YB6 (space group Pm-3m), Ta substituting for Y, 1 in 4 by DFT-HSE06 → N(E) within ~0.4 eV of E<sub>F</sub> 0.136 states/eV per atom
AlB2-type yttrium diboride, sodium on the yttrium site (Na<sub>Y</sub>), 1 out of 8 by LDA (VWN) → N(E) within ~0.4 eV of E<sub>F</sub> 0.303 states/eV per atom
diiron silicide (space group P-3m1), germanium on the silicon site (Ge<sub>Si</sub>), 1 out of 12 by DFT-PBEsol → N(E) within ~0.4 eV of E<sub>F</sub> 0.685 states/eV per atom, near-E<sub>F</sub> spin polarization 21.67 %, net spin magnetic moment per cell 24.08 μ_B, largest atomic spin magnetic moment 2.559 μ_B
sodium aluminum silicide NaAlSi (space group P4/nmm), neutral aluminum antisite on the silicon site (Al<sub>Si</sub>), 24-atom supercell by MS2 (remark: doubtful) → N(E) within ~0.4 eV of E<sub>F</sub> 0.146 states/eV per atom
magnesium rhodium carbide Mg<sub>2</sub>Rh<sub>6</sub>C (space group Fm-3m) by DFT-HSE06 → N(E) within ~0.4 eV of E<sub>F</sub> 0.502 states/eV per atom
SSe<sub>5</sub>Sn<sub>2</sub>Ta (space group P3m1), neutral sulfur antisite on the selenium site (S<sub>Se</sub>) (site 5 of 5), 36-atom supercell by r2SCAN+rVV10 → N(E) within ~0.4 eV of E<sub>F</sub> 0.238 states/eV per atom
La4SbTe2S (space group P2/m) by r2SCAN+SOC → N(E) within ~0.4 eV of E<sub>F</sub> 0.512 states/eV per atom
NTi<sub>2</sub>Zn MAX phase by r2SCAN+rVV10 → N(E) within ~0.4 eV of E<sub>F</sub> 0.492 states/eV per atom
tantalum niobium vanadium nitride TaNbV<sub>2</sub>N<sub>4</sub> (space group P-6m2) by HISS+SOC → N(E) within ~0.4 eV of E<sub>F</sub> 0.168 states/eV per atom
barium iridium oxide Ba<sub>2</sub>IrO<sub>4</sub> (space group I4/mmm) by DFT (LDA) → N(E) within ~0.4 eV of E<sub>F</sub> 0.494 states/eV per atom
rock-salt zirconium carbide (space group Fm-3m), bromine on the carbon site (Br<sub>C</sub>), 1 out of 16 by DFT-PBEsol → N(E) within ~0.4 eV of E<sub>F</sub> 0.235 states/eV per atom
BaFO<sub>2</sub> (space group R3m), neutral fluorine self-interstitial (F<sub>i</sub>), 32-atom supercell by DFT-PBEsol → N(E) within ~0.4 eV of E<sub>F</sub> 0.714 states/eV per atom
SrCaNiZn (space group R3m) by HISS → N(E) within ~0.4 eV of E<sub>F</sub> 0.514 states/eV per atom
MnPd3Ga2 (space group P4/mmm), neutral Ga-on-Mn antisite, 24-atom cell by DFT-r2SCAN → N(E) within ~0.4 eV of E<sub>F</sub> 0.391 states/eV per atom, near-E<sub>F</sub> spin polarization -7.36 %, net spin magnetic moment per cell 13.46 μ_B, largest atomic spin magnetic moment 4.308 μ_B
La2BiO2 (space group I4/mmm), Lu substituting for Bi, 1 in 5 by HSEsol (remark: doubtful: a missing or small moment may come from starting with too little spin, or none) → N(E) within ~0.4 eV of E<sub>F</sub> 0.142 states/eV per atom
BaMgAl3 (space group I-4m2), Li substituting for Mg, 1 in 9 by MS-B86bl → N(E) within ~0.4 eV of E<sub>F</sub> 0.367 states/eV per atom